Computed values

MnCoFe5Ni (P4/mmm) was studied in MEAM (force field), where its shear modulus (Hill average) equals 69.31 GPa, its Young's modulus (Hill average) equals 183.6 GPa, its elastic constant C11 equals 303.9 GPa, its elastic constant C12 equals 56.40 GPa, its elastic constant C13 equals 157.2 GPa and its elastic constant C33 equals 221.9 GPa. Within DFT-PBEsol, Ir7 Sc4 Si6 (Im-3m, No. 229) is found to have a density of states within about 0.4 eV of the Fermi level of 0.444 states/eV per atom. Ag substituting for In in D019 Ti3In (P63/mmc) (1 in 6) was studied in DFT-PBEsol, where its density of states within about 0.4 eV of the Fermi level equals 1.252 states/eV per atom. Within r2SCAN+D3(BJ), a 2D sheet of Bi3 Sb1 Se3 Te3 (Cm, No. 8) (2L) is found to have a mean electron mass of 0.12 electron masses. Within DFT-r2SCAN, a neutral native Lu interstitial (Lu_i) in Lu1 O7 Sc1 Si2 (C2, No. 5) (pure-element reservoirs, 33-atom supercell) (remark: doubtful) is found to have a defect formation energy of 3.83 eV. Within DFT-r2SCAN, a 2D sheet of tetradymite (Bi2Te2S) (1-layer) is found to have a mean electron mass of 0.11 electron masses. Within DFT (LDA), the wurtzite InSb(10-10) surface (film 4.0 angstroms in thickness) (remark: doubtful: it includes the strain energy of another functional's geometry) is found to have a surface energy of 0.41 J/m². Within DFT-PBEsol, the Ca1 Si1 Sr1(001) surface (Pnma, No. 62) (film 18.0 angstroms in thickness) is found to have an electron affinity of 2.21 eV. Within DFT-PBEsol, a neutral C-on-Si antisite defect (CSi) in 3C-SiC (54-atom host supercell) is found to have a mean outward shift of the defect site's first shell of neighbours of -0.204 Å and a largest shift of a host atom of 0.204 Å. the As1 Li3(111) surface (Pm-3m, No. 221) (film 6.8 angstroms in thickness) was studied in DFT-r2SCAN (remark: doubtful: it includes the strain energy of another functional's geometry), where its surface energy equals 0.42 J/m². Nb substituting for V (3-fold site) in V5B2Si (Fmmm) (1 in 20) was studied in DFT-r2SCAN, where its lattice constant a equals 8.184 Å, its lattice constant b equals 8.164 Å, its lattice constant c equals 10.77 Å, its mean distance from the doped site to its 3 nearest neighbours equals 2.327 Å and its change in volume per atom equals 1.559 %. Within DFT-r2SCAN, the (10-10) surface of Ta2NbN3 (P-62c) (13.5 Å film) (remark: doubtful: it includes the strain energy of another functional's geometry) is found to have a surface energy of 3.39 J/m². The (100) surface of rutile VO2 (P42/mnm) (4.5 Å film) was studied in DFT-PBEsol, where its mean distance to the nearest neighbour equals 1.786 Å, its distance between the film's outermost nuclei equals 4.134 Å and its shortest distance between two atoms equals 1.783 Å. the Li1 Ni2 Sn1(110) surface (Fm-3m, No. 225) (film 10.6 angstroms in thickness) was studied in PET-OMat-S (machine-learned potential), where its surface energy equals 1.04 J/m². In on the Si site (InSi) in Ge1 Si1 Ta6 (Pm-3, No. 200) (1-in-4 replacement) was studied in LAK, where its density of states within about 0.4 eV of the Fermi level equals 0.795 states/eV per atom. Within DFT-PBE, K substituting for Cs in CsMn2P2 (I4/mmm) (1 in 5) (remark: doubtful: it includes the strain energy of another functional's geometry) is found to have a substitution energy of 0.23 eV. A (001) film of FeB (about 7 Å thick) was studied in DFT-PBE, where its density of states within about 0.2 eV of the Fermi level equals 0.818 states/eV per atom, its spin polarisation near the Fermi level equals -54.15 % and its largest spin moment on one atom equals 1.757 μB. Ti on the Nb site (TiNb) in WC-type NbN (1-in-18 replacement) was studied in DFT-PBEsol, where its lattice constant a equals 2.930 Å, its lattice constant c equals 2.846 Å, its mean distance from the doped site to its 6 nearest neighbours equals 2.202 Å and its change in volume per atom equals -0.627 %. Within DFT (LDA), a neutral interstitial H atom (H_i) in Ga2 Se1 Te1 (P-6m2, No. 187) (pure-element reservoirs, 32-atom supercell) (remark: doubtful: it includes the strain energy of another functional's geometry) is found to have a defect formation energy of 1.08 eV. Within HSE06@PBE, the (11-20) surface of MgHgSe2 (P3m1) (4.3 Å film) is found to have an ionization potential of 6.49 eV. Within DFT-PBE, the face-centered cubic Ir(111) surface (film 11.2 angstroms in thickness) is found to have a surface energy of 2.21 J/m². A neutral interstitial B atom (B_i) in Mo1 N4 W3 (P3m1, No. 156) (32-atom host supercell) was studied in DFT-PBE, where its largest shift of a host atom equals 1.067 Å. the Si5 Sn1(010) surface (Imm2, No. 44) (H-passivated thin film, t = 5.9 Å) was studied in DFT (LDA), where its electron affinity equals 3.34 eV. C2 Nb1 Zr1 (R-3m, No. 166) was studied in DFT (LDA), where its density of states within about 0.4 eV of the Fermi level equals 0.309 states/eV per atom.